Computed values

We ran PBEsol on a single Co adatom on a pseudomorphic Co monolayer on Ru(0001) (remark: the added element's arrangement is assumed) and found that its energy in the hcp hollow less that in the fcc hollow is -0.118 eV.